DFT results

A Li dopant on an Ag site (Li(Ag)) (site 2 of 3) in Ag3MgCa4 in P4/mmm, No. 123 (1 out of 12) was studied in r²SCAN+D3(BJ), where its substitutional energy equals 0.4 eV.

Within r²SCAN+D3(BJ)-ATM, a Sn dopant on a S site (Sn(S)) in Ag4TeO4S in P213, No. 198 (1 out of 4) is found to have a substitutional energy of 4.0 eV.

A Cd dopant on an In site (Cd(In)) in InPt2ScSr in I-4m2, No. 119 (1 out of 5) was studied in HSE06, where its substitutional energy equals 0.5 eV.

Within rev-vdW-DF2, Bi substituting for Te (next to 3 Hg and 1 Zn) in HgZnTe2 in Pmn21 (1 in 16) (remark: doubtful: it includes the strain energy of another functional's geometry) is found to have a substitutional energy of 1.2 eV.

Within LDA, a Te dopant on a Cl site (Te(Cl)) in Ag2ClF2 in Fddd, No. 70 (1 out of 6) (remark: doubtful: it includes the strain energy of another functional's geometry) is found to have a substitutional energy of 0.9 eV.

Within HSE06, a Cl dopant on a Te site (Cl(Te)) (site 3 of 8) in Cd7MgTe8 in Cm, No. 8 (1 out of 24) (remark: doubtful: it includes the strain energy of another functional's geometry) is found to have a substitutional energy of 0.7 eV.

A Zn dopant on a Fe site (Zn(Fe)) in AlFeCrHf in F-43m, No. 216 (1 out of 8) was studied in r²SCAN+rVV10 (remark: doubtful), where its substitutional energy equals 1.5 eV.

A Mo dopant on a Nb site (Mo(Nb)) in AlNbZrC in P63mc, No. 186 (1 out of 8) was studied in HSE06, where its substitutional energy equals 1.0 eV.

A Si dopant on a N site (Si(N)) in In5N2As3 in Cm, No. 8 (1 out of 6) was studied in r²SCAN+SOC (remark: doubtful: it includes the strain energy of another functional's geometry), where its substitutional energy equals 0.7 eV.

P substituting for Se (4-fold site) in CaY2Se4 in Imma (1 in 32) was studied in optPBE-vdW (remark: doubtful: it includes the strain energy of another functional's geometry), where its substitutional energy equals 2.6 eV.

Within SOGGA11, a Hf dopant on a Nb site (Hf(Nb)) (next to 12 Co, 1 Nb and 3 Pt) in PtCo8Nb3 in P3m1, No. 156 (1 out of 9) (remark: not the ground state; doubtful: it includes the strain energy of another functional's geometry) is found to have a substitutional energy of -0.8 eV.

Within r²SCAN+rVV10, a N dopant on a S site (N(S)) in Pt4SSe6Te in P1, No. 1 (1 out of 4) is found to have a substitutional energy of 3.7 eV.

A Ge dopant on an In site (Ge(In)) (next to 4 Au, 3 Sb and 3 Sn) in SnIn3Au4Sb4 in Cm, No. 8 (1 out of 9) was studied in PBEsol, where its substitutional energy equals 0.5 eV.

Within mBEEF, a Pd dopant on a Ni site (Pd(Ni)) in NiTi2B2 in P4/mbm, No. 127 (1 out of 8) (remark: doubtful: it includes the strain energy of another functional's geometry) is found to have a substitutional energy of 0.0 eV.

Within SevenNet-l3i5 (machine-learned potential), a Cd dopant on a Mg site (Cd(Mg)) (20-fold site) in Ni3Mg in C2/m, No. 12 (1 out of 9) is found to have a substitutional energy of 0.8 eV.

Within r²SCAN+SOC, an Ag dopant on a Nb site (Ag(Nb)) in A15 AlNb3 in Pm-3n, No. 223 (1 out of 24) (remark: doubtful: it includes the strain energy of another functional's geometry) is found to have a substitutional energy of 0.3 eV.

Within BEEF-vdW, P substituting for S in Pd3S in Cmcm (1 in 8) (remark: doubtful: it includes the strain energy of another functional's geometry) is found to have a substitutional energy of -0.5 eV.

Within LDA, a Se dopant on a Zn site (Se(Zn)) (site 3 of 3) in tetragonal Zn3P2 (1 out of 24) (remark: doubtful: it includes the strain energy of another functional's geometry) is found to have a substitutional energy of 1.2 eV.

Within SevenNet-l3i5 (machine-learned potential), Ir substituting for Co in Ti4Co in I4/m (1 in 5) is found to have a substitutional energy of -1.1 eV.

Within PET-MAD-S 1.6 (machine-learned potential), a Sc dopant on a Ca site (Sc(Ca)) in SnIn8Ca2 in Cmmm, No. 65 (1 out of 6) is found to have a substitutional energy of 0.2 eV.

Within r2SCAN, a Li dopant on a Pd site (Li(Pd)) (next to 7 Mg, 6 Pd and 1 Sn) in SnPd6Mg5 in P2/m, No. 10 (1 out of 12) is found to have a substitutional energy of 0.9 eV.

An Ag dopant on a Pb site (Ag(Pb)) (site 1 of 3) in Sn2Pb3MgS6 in P3m1, No. 156 (1 out of 9) was studied in LDA (remark: doubtful: it includes the strain energy of another functional's geometry), where its substitutional energy equals 1.3 eV.

A Cl dopant on an O site (Cl(O)) (site 4 of 4) in Sn2CaSrO6 in Pmn21, No. 31 (1 out of 24) was studied in HSE06 (remark: doubtful: it includes the strain energy of another functional's geometry), where its substitutional energy equals 4.3 eV.

A Se dopant on an I site (Se(I)) in PoSbI in C2/m, No. 12 (1 out of 12) was studied in r²SCAN+D4 (remark: doubtful: it includes the strain energy of another functional's geometry), where its substitutional energy equals 1.2 eV.